BaAg2AsS4 (I222) by r2SCAN+rVV10 (remark: elastically unstable) → elastic constant (C11) 87.1 GPa, elastic constant (C12) 45.2 GPa, elastic constant (C13) 34.4 GPa, elastic constant (C22) 58.9 GPa, elastic constant (C23) 27.7 GPa, elastic constant (C33) 53.6 GPa
(H3O)Na3(UO2)2(SeO3)4·H2O (P-1) by r2SCAN+rVV10 → electrons per atom (filled shells, U 6d) 1.7, band centre from the valence band top (filled shells, U 6d) -3.48 eV, electrons per atom (filled shells, U 5f) 2.6, band centre from the valence band top (filled shells, U 5f) -1.83 eV, electrons per atom (filled shells, H 1s) 0.4, band centre from the valence band top (filled shells, H 1s) -7.66 eV
Sc2TaCo9 (R-3m) by DFT (r2SCAN) → net moment 1.0 μB/atom
SrPbTe2 (R-3m) by hybrid DFT (HSE06) → calculated band gap 2.1 eV
La2MnNiSi4 (Amm2) by DFT (r2SCAN) → electrons per atom (filled shells, La 5d) 2.4, band centre from the Fermi level (filled shells, La 5d) -2.71 eV, electrons per atom (filled shells, La 4f) 0.2, band centre from the Fermi level (filled shells, La 4f) -1.92 eV, electrons per atom (filled shells, Mn 3d) 5.6, band centre from the Fermi level (filled shells, Mn 3d) -2.95 eV
ordered ZnTe0.75Se0.25 (P-43m) by GW (G0W0@r2SCAN) → calculated band gap 2.4 eV
FeNi3B2 (Fmm2) by DFT (r2SCAN) → bulk modulus 257 GPa
Cu5Sn4 (P2_1/c) by DFT (r2SCAN) → mean Bader basin volume (Cu) 13.8 Å³, mean Bader basin volume (Sn) 22.0 Å³
Zr4TiZn3 (P4/mmm) by DFT (r2SCAN) → shear modulus 38.2 GPa, Young's modulus 102 GPa, Poisson ratio 0.34, density 6.65 g/cm³, hydrostatic bulk modulus 107 GPa, universal anisotropy index 1.6
BiSbTe3 (P2_1/m) by r2SCAN+rVV10 → gap slope with pressure -43.4 meV/GPa, calculated gap slope with log volume 1.13 eV, calculated least direct gap slope with log volume 2.27 eV, hydrostatic bulk modulus 26.0 GPa
Zr2Pt3Al5 (Cmc21) by DFT (r2SCAN) → mean Bader basin volume (Zr) 14.6 Å³, mean Bader basin volume (Pt) 33.3 Å³, mean Bader basin volume (Al) 8.0 Å³
Ca5Ag2Bi (I4/mcm) by DFT (r2SCAN) → resistivity times mean free path along worst axis 39.4 ×10⁻¹⁶ Ω m², spin polarisation of current 21 %
LaCuGaAl2 (Imm2) by DFT (r2SCAN) → colour CIELAB (L*) 81, colour CIELAB (a*) 0.00, colour CIELAB (b*) 3, colour CIELAB (C*) 3
Ca3NiZn3 (C2/m) by DFT (r2SCAN) → unscreened plasma energy of free electrons 3.50 eV, least unscreened plasma energy over polarisations 2.71 eV, lowest plasmon 11.05 eV, plasmonic quality −ε1/ε2 at 633 nm 0.76, sunlight absorbed by an opaque piece 31 %, daylight through a 10 nm film 36 %
CaPdBi2 (Cmcm) by r2SCAN+rVV10 → bulk modulus 66 GPa
Mn2Cm2O7 (Fd-3m) by hybrid DFT (HSE06) → calculated band gap 0.8 eV
La5Sb4Te (Immm), Sb-121 Moessbauer spectrometry by r2SCAN+rVV10 → mean isomer shift against InSb 1.10 mm/s
Y(NH3)Br3 (P-1) by r2SCAN+rVV10 shifted to the HSE06 gap → refractive index at 589 nm (at 13° from a) 1.80, refractive index at 589 nm (at 38° from c) 1.82, refractive index at 589 nm (at 49° from b) 1.86
LaTiF6 (Immm) by r2SCAN+U → mean Bader basin volume (La) 19.7 Å³, mean Bader basin volume (Ti) 8.1 Å³, mean Bader basin volume (F) 17.5 Å³
KLiCrO4 (Pna2_1) by DFT (r2SCAN) → electron density of states mass 13 m_e, effective density of conduction states at 300 K 1.2e+21 per cm³, distance to the next conduction band 0.00 eV, hole mass 14 m_e, hole density of states mass 17 m_e, effective density of valence states at 300 K 1.8e+21 per cm³
Hf2VPd9 (P4/mmm) by DFT (r2SCAN) → calculated band gap 0.0 eV
La2Ag4Al5 (Fmmm) by DFT (r2SCAN) → colour CIELAB (L*) 81, colour CIELAB (a*) -1, colour CIELAB (b*) 3, colour CIELAB (C*) 3
Zr4C2ON (P2/m) by DFT (r2SCAN) → elastic constant (C46) 17.8 GPa
BaCu2Sb2Se6 (P-1) by r2SCAN+rVV10 → mean electron mass 0.36 m_e
CeYAl2O6 (Imm2) by r2SCAN+U → energy of formation -3.7 eV/atom
Na3NpO4(OH)2 (Fdd2) by DFT (r2SCAN) → field gradient Vzz (Np) -65.1 ×10²¹ V/m², field gradient's asymmetry (Np) 0.29, field gradient Vzz (H) 3.97 ×10²¹ V/m², field gradient's asymmetry (H) 0.03, quadrupole coupling size (H) 0.274 MHz, highest NQR line (H) 0.208 MHz
Li3BiO3 (P-1) by DFT (r2SCAN) → hole mass (at 13° from the normal to the ab plane) 1.6 m_e, hole mass (at 18° from [110]) 8.9 m_e, hole mass (at 21° from [1−10]) 14 m_e
Sr2Ni4Ga3Ge (P-4m2) by DFT (r2SCAN) → colour CIELAB (L*) 82, colour CIELAB (a*) 0.00, colour CIELAB (b*) 11, colour CIELAB (C*) 11
Sc4Ru2CuSn (R-3m) by DFT (r2SCAN) → states at the Fermi level per eV per atom of its element (Sc 3d) 0.46, states at the Fermi level per eV per atom of its element (Ru 4d) 0.63, states at the Fermi level per eV per atom of its element (Cu 3d) 0.17, states at the Fermi level per eV per atom of its element (Sn 5s) 0.092, states at the Fermi level per eV per atom of its element (Sn 5p) 0.25
MgRh2Pt (Imma) by DFT (r2SCAN) → width of hyperbolic range 0.00 eV, mean interband ε2 from 800 to 2500 nm 63
SrNbTeO6 (P-31c) by DFT (r2SCAN) → nearest neighbours (Nb–O) 2.01 Å, nearest neighbours (Te–O) 2.02 Å, nearest neighbours (Sr–O) 2.58 Å
YCd2SbO6 (R3) by r2SCAN + spin-orbit coupling → r2SCAN gap with the coupling 2.49 eV